First-principles data

niobium disulphide (NbS2), free-standing 2D crystal, strained +1% along both in-plane axes by PBEsol → mean nearest-neighbor separation 2.468 Å, vertical height h between the lowest and highest atoms 3.092 Å, shortest Nb–neighbor distance in the first coordination shell 2.468 Å, longest center-to-vertex distance in the Nb coordination polyhedron 2.468 Å
beta-germanium(IV) nitride, [0001] axis strained uniaxially by -1.5% by PBE → volume 12.9 Å3/atom
hexagonal NbTa2N3 (P-6m2) by LAK (remark: doubtful: the pseudopotential, basis or grid may have caused an error) → volume 11.2 Å3/atom
PbGeC2 (P3m1) by PET-MAD-S 1.6 (machine-learned potential) → c44 73.26 GPa, VRH Poisson's ratio 0.229, speed of sound (longitudinal, polycrystalline) 5.439 km s⁻¹, polycrystalline transverse sound velocity 3.224 km s⁻¹, Θ_D (elastic) 430.0 K
Al2PAs (Pmn21) by MACE-MPA-0 (machine-learned potential) → frequency of the lowest Γ-point optical mode (negative values denote imaginary frequencies) 96.05 cm-1
tetragonal zirconium trialuminide, (001)-plane biaxial strain: +4.5%, cell clamped out of plane by r2SCAN → DOS within ~0.2 eV of E_F 0.294 states/eV per atom, E_strain 56.46 meV atom⁻¹, mean in-plane stress (negative in compression) 10.46 GPa
monoclinic Ga3InSe4 (Cm), -1.6% equibiaxial strain in (100) by r²SCAN+D3(BJ) (remark: doubtful) → m_e* 0.34 mₑ
rhombohedral Bi2LiKO6 (R32) by PBE (remark: doubtful: it includes the strain energy of another functional's geometry) → formation energy from the elements -1.07 eV/atom
tetragonal Hf2ZrBa3O9 (P4/mmm), [001] axis strained uniaxially by -3% by LDA → unit-cell parameter a 4.153 Å, length of lattice vector c 12.01 Å, density 8.047 g cm⁻³, mean nearest-neighbor separation 2.206 Å, shortest O–neighbor distance in the first coordination shell 1.994 Å, longest center-to-vertex distance in the O coordination polyhedron 2.076 Å
tetragonal hafnium zirconate (HfZrO4) (P-4m2), [001] axis strained uniaxially by +2.4% by PBEsol → E_strain 5.265 meV atom⁻¹, stress along the uniaxial loading direction (positive for tension) 6.649 GPa
SrSnN2 (P4/nmm) by PBE → computed bandgap 0.54 eV
tetragonal Al2BiLaO6 (I-42m), [100] axis strained uniaxially by -0.75% by LAK → computed bandgap 3.32 eV